Task: estimate the r2SCAN meta-GGA result for rhombohedral Hf3KP4 (space group R-3m).
Answer: formation energy -1.19 eV per atom

Task: estimate the r2SCAN meta-GGA result for triclinic TlCs3As4F16 (space group P1).
Answer: formation energy -2.47 eV per atom